First-principles data

LAK run on Al3As6BGa2 (space group No. 8), +2.4% biaxial strain in the (010) plane finished: electron band mass = 0.18 mₑ
r2SCAN+D3(BJ)-ATM run on C3H9ClSi (space group No. 11) finished: electron band mass = 0.54 mₑ
rVV10 run on C6H3I3 (space group No. 19), at 4.5 GPa (remark: doubtful: two programs disagree under rVV10) finished: electron band mass = 1.11 mₑ
HSE06+D3(BJ) run on ruthenium tetraoxide (space group No. 15), -2% biaxial strain in the (100) plane finished: electron band mass = 2.12 mₑ
HISS run on C3H3N7S3 (space group No. 2), at 3 GPa (remark: doubtful) finished: electron band mass = 0.93 mₑ
DFT-r2SCAN run on Ag2LiSbSe4 (space group No. 82) finished: electron band mass = 0.14 mₑ
MN12-SX run on Ba2Ca2Sb2Se (space group No. 139) finished: electron band mass = 0.34 mₑ
DFT (LDA) run on AuO2Sb (space group No. 12) finished: electron band mass = 1.04 mₑ
DFT-r2SCAN run on Ca6HfS8 (space group No. 225) finished: electron band mass = 0.57 mₑ
DFT-PBEsol run on Sc6WO12 (space group R-3), -2% uniaxial strain along [1-100] (remark: doubtful) finished: electron band mass = 3.51 mₑ
SOGGA11 run on strontium orthovanadate (space group No. 5) (remark: doubtful) finished: electron band mass = 2.52 mₑ
GLLB-SC run on ScAl3B2N6 (space group P3m1), at 10 GPa finished: electron band mass = 1.25 mₑ
HSE06+D3 run on C6H10S2 (space group P21/c), -1.5% biaxial strain in the (001) plane finished: electron band mass = 0.79 mₑ
DFT-r2SCAN run on Pb3Cd3SSe5 (space group P3m1) finished: electron band mass = 0.25 mₑ
DFT (LDA) run on InTeCl (space group C2/m) (remark: doubtful: the cells may differ in a second way, such as a distortion that only some of them made, so their differences needn't come from the stated change) finished: electron band mass = 0.49 mₑ
DFT-PBEsol run on Ga2Al3P5 (space group R3m), +2.4% uniaxial strain along [11-20] finished: electron band mass = 0.35 mₑ
WC run on SiP2O7 (space group P63/m), +1% biaxial strain in the (0001) plane finished: electron band mass = 0.67 mₑ
DFT-HSE06 run on B2S4Sr (space group No. 148), +3% biaxial strain in the (0001) plane (remark: doubtful) finished: electron band mass = 1.38 mₑ
rVV10 run on C6N6Te3 (space group No. 11) finished: electron band mass = 0.59 mₑ
DFT-r2SCAN run on O6Sr2TiZr (space group No. 14), on the lattice of Sr2ZrSnO6 finished: electron band mass = 0.78 mₑ
DFT-PBEsol run on GeSi5 (space group No. 13), +1% biaxial strain in the (001) plane (remark: doubtful: the gap is so narrow that the bands may be inverted) finished: electron band mass = 0.28 mₑ
rVV10 run on CH3GeNO (space group Pnma), at 2 GPa finished: electron band mass = 0.88 mₑ
mTASK run on C2N2Te3 (space group No. 62) finished: electron band mass = 0.68 mₑ
mBJ run on CaPdO3 (space group P63/mmc), at 4 GPa finished: electron band mass = 1.20 mₑ